First-principles data

| Formula | Space group | Case | Method | Remark | Result |
|---|---|---|---|---|---|
| amorphous SiO2 slab with 4.1 Si-bound CH3 groups per nm² of surface | - | etch step (*O)3Si(CH3) + HF(g) + NH3(g) → (*O)2SiF(CH3) + *OH + NH3(g) (HF breaking the Si-O back bond, with NH3 as the proton's relay), at the silicon atom originally bound to oxygen at 1.61, 1.64 and 1.66 Å and to carbon at 1.84 Å, with the 1.66 Å bond being cleaved, 1.45 nm² slab model | rev-vdW-DF2//r²SCAN+rVV10 | r2SCAN+rVV10 missed its lab check on barriers; a better way to the gas may need less; may include the release of crowding strain; one patch of a glass that a learned potential made; one site of one small amorphous model | overall activation energy (maximum energy rise from any state to any later state, desorption included) 0.75 eV |
| Cl substituting for Al at the RuAl(110)/Ti-terminated TiN(111) coincidence interface | - | one solute atom per 1.64 nm², with TiN strained 1.7% and -1.2% to fit a 13:21 surface-cell match at 11.3° rotation | r²SCAN | not checked against measurements; an idealized interface, with no sites tried inside the TiN; a lower, rearranged form isn't counted; the conductor would break within itself first | energy change on moving a substitutional solute atom from bulk RuAl to the TiN fracture surface -5.07 eV |
| a free-standing (101) film of 5 cation layers cut from tetragonal (P42/nmc) HfO2 | - | indexed on a 3.6 × 3.6 × 5.2 Å cell, with 3 H2O taken up on each face per 45 Å² cell | r²SCAN on r²SCAN+rVV10 geometries | not checked against measurements; it may have no barrier to the lower form; only metastable | energy with respect to the bulk monoclinic (P21/c) phase and isolated H2O at 0 K 124.0 meV per cation |
| GaEt3 adsorbed on Si(100)-(2×1), with one H on each dimer atom | - | associative (non-dissociative) adsorption at 0.85 nm⁻² | RPBE-D3//r²SCAN+rVV10 | not checked against measurements | binding energy to the surface (negative if bound) -0.56 eV |
| hydroxylated α-Al2O3(0001), with 15.3 bridging OH per nm² | - | N atom (in C10H24MoN3; bonded to C and Mo; accepting an H bond from O; one of 2 alike) of the adsorbed product of the step O-H* + Mo(NtBu)2(NMe2)2 → O-Mo(NtBu)2(NMe2)* + HNMe2, coverage 0.73 per nm² | r²SCAN on r²SCAN+rVV10 geometries | the product may have lower forms | ground-state Bader charge of N -1.16 e; N Bader charge (core-hole state, incl. hole charge) -1.09 e; screening electrons gained by the adsorbate with the core hole (Bader count, which overstates charge transfer) 0.22; CLS_max − CLS_min for N 1s over like atoms (initial state) 0.11 eV |
| InGaZnO4 (amorphous) | - | O atom (bonded to 3 In and 1 Ga; 3.47 Å from the defect) at an O vacancy holding two H (charge 0; as two H on metals; the missing O was bonded to 1 In, 1 Ga and 1 Zn; nearest metals Ga at 1.9 Å, Zn at 2.3 Å, In at 2.5 Å, Ga at 2.8 Å and Ga at 3.1 Å) | HSE06 on r²SCAN geometries | such values missed their lab check; a learned potential made the glass; includes a lasting rearrangement of the glass; the sign means little, as η is near 1 | ¹⁷O quadrupole coupling constant (C_Q) -2.38 MHz |
| S substituting for Mo at the (112)[1-10] symmetric tilt grain boundary in C11b MoSi2 | - | one solute atom per 0.82 nm² | r²SCAN | not checked against measurements; the solute relaxes over 1 Å off that site | segregation energy at the most stable site, relative to a substitutional site in bulk MoSi2 (negative = favorable segregation) -2.14 eV |
| Ru(0001) with 1.0×10¹⁴ Br/cm² on its terrace | - | etch step *Ru + *Br → RuBr(g) (the Ru is an adatom, and takes Br from the terrace), surface unit cell of 1.01 nm² | rev-vdW-DF2//r²SCAN+rVV10 | not checked against measurements | reaction energy to the adsorbed product in its most stable configuration found 0.21 eV |
| cristobalite-like germanium(IV) selenide | I-42d | silicon dopant on a germanium site (SiGe), atoms exchanged with reservoirs of the pure elements | HSE06 | not checked against measurements | formation energy (EF = Eg/2) -0.62 eV; ground-state defect charge for EF − EV = Eg/2 0.00 e; defect formation energy at the valence band maximum (q = 0) -0.62 eV |
| the reaction MoOCl4* → MoOCl3* + Cl* on β-Mo2N(001) | - | - | non-spin-polarized r²SCAN+rVV10//rev-vdW-DF2 in VASP | the same calculation in rev-vdW-DF2 missed its lab check; these minima needn't be the lowest | forward energy barrier measured from the nearest reactant-side minimum along the reaction path 0.129 eV; activation energy for the back reaction from the local minimum just after the saddle point 0.222 eV |
| atomic H adsorbate on the RuAl(100) surface with Al termination | - | - | rev-vdW-DF2 | - | shortest adsorbate-to-substrate H–Al bond distance 1.62 Å |
| bare W(110) | - | O atom (bonded to 3 W of the surface) of reacted N2O (split into N2 (on W) and O (on W)), coverage 0.88 per nm² | PBEsol ΔSCF on r²SCAN+rVV10 geometries | its lab check passed, but had no case like this; other products may be lower | O 1s core-level binding energy (CLBE, Fermi-level reference, aligned to one measured peak) 530.80 eV |
| dissociative electron attachment to gas-phase P(O)H yielding PH⁻ + O | - | - | B2GP-PLYP-D3(BJ)//ωB97X-D3(BJ) | not checked against measurements | minimum energy thermochemically required for the reaction at 0 K 4.83 eV |
| the gas-phase dissociation WO2H(OiPr) → WO2H + OiPr | - | - | B2GP-PLYP-D3(BJ)//ωB97X-D3(BJ) | not checked against measurements | dissociation energy at 0 K 5.31 eV |
| gaseous SiH3(NSi2H6) | - | name: trisilylamine (TSA) | PBE0-D3(BJ)//ωB97X-D3(BJ) | not checked against measurements; the ion is at best metastable | adiabatic electron affinity EA_ad -0.54 eV; vertical electron detachment energy of the anion 1.14 eV |
| wurtzite-phase GaN(0001) film with top and bottom RhAl(110) electrodes shorted together | - | tFE = 8 cation layers, RhAl (CsCl type) strained to match the FE, single domain, abrupt metal/FE interfaces | RPBE on r²SCAN+rVV10 geometries | the same calculation in HSE06 missed its lab check; the electrode is strained by up to 7.4%; in GaN, electron barriers came out too high and hole barriers too low | EC − EF at the interface that the polarisation points away from 0.41 eV; electron Schottky barrier height with polarization pointing toward the interface 1.10 eV; Φp (P pointing away from the interface) 1.59 eV; hole Schottky barrier height with polarization pointing toward the interface 0.90 eV |
| ferroelectric orthorhombic zirconium(IV) oxide | - | chlorine in an interstitial position (Cl_i) | HSE06 | this charge state isn't settled | r_min(Cl–O), charge state q = +3 1.60 Å; r_min(Cl–Zr), charge state q = -3 2.41 Å |
| first transition state in the aqueous cleavage of the Si-Si bond of Si(OH)2-Si on an edge of a ten-atom cage cut from silicon and capped with H, as on a (100) face (a cluster model of silicon) by OH⁻ | - | 3 further explicit waters, etchant at 1 mol/L, associative path; at this point: Si-O forms | ωB97M-V/SMD//B3LYP-D4 | - | WBI(Si–Si_leaving) 0.89; IAO-derived charge of the silicon center 1.15 e; IAO charge on the leaving Si -0.03 e; Si-O Wiberg bond order (forming bond) 0.20 |
| gas-phase dissociative ionization e⁻ + AlMe2(CH2SiMe3) → AlMe2 + CH2SiMe3⁺ (rearranged) + 2 e⁻ | - | - | PBE0-D3(BJ)//ωB97X-D3(BJ) | not checked against measurements | minimum energy thermochemically required for the reaction at 0 K 9.85 eV |
| molybdenum monophosphide | P-6m2 | freestanding 0.58-nm-diameter nanowire oriented along the [2-1-10] direction, 6 atoms/cell, cell formula Mo3P3 | r²SCAN | not checked against measurements; magnetic here, unlike the bulk, perhaps spuriously | excess energy with respect to bulk at 0 K 1.428 eV atom⁻¹; surface excess energy based on nominal area at 0 K 2.32 J m-2 |
| native oxide of tungsten, modeled as amorphous WO3 with 4.1 OH per nm² | - | reaction O-H* + MoOCl4 → O-MoOCl3* + HCl, 1.46 nm² surface unit cell | r²SCAN+rVV10 | not checked against measurements; one patch of a glass that a learned potential made | ΔE, separated reactants → adsorbed products -0.56 eV; overall reaction energy, separated reactants to separated products -0.40 eV; desorption energy E_des of the gas-phase product 0.17 eV |
| C2H5* + O* → CH3CH* + OH* step on the (211) surface of Rh | - | - | harmonic transition-state theory on r²SCAN+rVV10//rev-vdW-DF2 | the same calculation in rev-vdW-DF2 missed its lab check on barriers; the slab's lower magnetic state isn't used | log10(kf/s⁻¹) at 200 °C, per site at unit coverages 1.7; log10(kf/s⁻¹) at 300 °C, per site at unit coverages 3.5; log10(kf/s⁻¹) at 400 °C, per site at unit coverages 4.8; common logarithm of the rate constant of the back reaction in s⁻¹ per site, at 300 °C and unit coverages 0.4 |
| non-crystalline In-Zn oxide of metal composition In:Zn = 1:2 | - | O atom (bonded to 2 In and 2 Zn; 2.39 Å from the defect) at interstitial H (charge -1; as H on metal; nearest metals Zn at 1.6 Å, In at 2.0 Å, Zn at 2.3 Å, Zn at 2.8 Å and In at 3.3 Å) | LAK on r²SCAN geometries | such values missed their lab check; a learned potential made the glass; usually not the lowest form at this charge | ¹⁷O quadrupole coupling constant (C_Q) 2.58 MHz |
| otherwise H-covered Ge(001)-2×1 | - | reaction Ge2H6(g) → GeH3* + GeH3* (dissociative adsorption; GeH3 goes to the Ge atom and GeH3 to the Si atom) at the two atoms of one dimer (bare Ge and bare Si), 2.56 nm² cell | r²SCAN+rVV10 | this method missed its lab check on barriers; other bonds change too; the product isn't quite the equation's | reverse activation barrier Ea(rev) 1.21 eV |
| clean Mo(110) | - | reaction MoCl5 → MoCl4* + Cl* at a full inhibitor layer of trichloro(propyl)silane (bound by Si(nPr)Cl3 → SiC3H7* + 3 Cl*; 2.0 per nm²), less one molecule per cell,, surface cell area 1.54 nm², p = 10 Pa | transition-state theory on r²SCAN+rVV10 | not checked against measurements; an unconfirmed saddle; the inhibitors move aside, over an unknown barrier; the reference layer relaxed to a lower form; with estimated vibrations | log₁₀ of the Arrhenius prefactor for the surface reaction starting from the adsorbed state, in s⁻¹, at 400 °C 13.2; decadic logarithm of the rate coefficient in s⁻¹ for reaction out of the adsorbed state at 400 °C 9.9 |
| gaseous CoCl2(OH)⁻ | - | quartet, anion of: dichloro(hydroxo)cobalt | ωB97X-D3(BJ) | - | distance from the cobalt centre to a ligand chlorine atom 2.250 Å; R_Co–O 1.846 Å; angle Cl-Co-Cl 119 deg; smallest angle subtended at cobalt by its chlorine and oxygen neighbours 119 deg; ∠(Cl–Co–O)_max 122 deg |
| polar Pca2₁ HfO2 with cation-site fractions of 6.25% La and 3.12% Mo | - | cell and ions relaxed to zero stress, single Hf29La2MoO64 SQS cell | r²SCAN+rVV10 | - | effective coordination number of lanthanum 6.8; mean La bond length 2.368 Å; effective coordination number of hafnium 6.7; mean Hf bond length 2.132 Å; effective coordination number of molybdenum 5.7; mean Mo bond length 1.947 Å |
| 4H-SiC:Ge (P63mc, [Ge] = 1.3×10²¹ cm⁻³, 2.78% of Si sites) | - | charge-neutral periodic doping, hexagonal site bonded to 4 carbon atoms, cell fixed to the undoped r2SCAN lattice, dopant site symmetry 3m, no spin-orbit interaction | r²SCAN | not checked against measurements; another form is close in energy, and other methods may prefer it | number of free charge carriers in the host bands per impurity atom 0.00 |
| Si36N22C28H54 model of a-SiCN:H at 39 at% H | - | reaction Si-H + CH3OH → Si-OCH3 + H2 of one molecule with one Si-H bond, at one 1.5 Å bond picked for a low transition state, with the attacked Si bonded to 2 H, 1 N and 1 C, and the leaving H to 1 Si, with the molecule beside it, before it reacts | r²SCAN+rVV10 | the glass is a bond-switching model | distance between the attacked Si and the leaving H 1.49 Å; distance from the molecule-derived O to the attacked Si site 3.44 Å; O–H distance (O from the molecule, H the transferred atom) 0.97 Å; interatomic distance from the departing H to the transferring H 2.65 Å |
| Ni2Al3 (0001) surface | P-3m1 | outer planes as cut: Ni/Al/Al/Ni at depths of 0.0/1.0/2.4/3.5 Å, axes: 4.0 × 4.0 × 4.9 Å | rev-vdW-DF2 | not checked against measurements | work function Φ 4.43 eV |
| gaseous MoCpCl(CO) | - | name: carbonylchloro(cyclopentadienyl)molybdenum | r²SCAN-D4//ωB97X-D3(BJ) | the singlet is spin-contaminated, so the true gap is probably about twice this | S–T gap E_singlet − E_triplet (without ZPVE) 0.22 eV |
| fluorine-passivated β-Ga2O3(010) with 11.6 fluorine atoms per nm² | - | ligand transfer F* + SnCl4 → Cl* + SnFCl3, which hands Cl to a top Ga atom (originally bonded to 3 F and 2 O), surface unit cell of 1.37 nm² | RPBE//r²SCAN+rVV10 | not checked against measurements; the surface is metastable, as it has a lower form | pre-reaction adsorption energy, negative for a bound state 0.14 eV; overall reaction energy, separated reactants to separated products 0.08 eV; reaction energy before product desorption, relative to the separated reactants 0.17 eV; desorption energy of the product molecule -0.09 eV |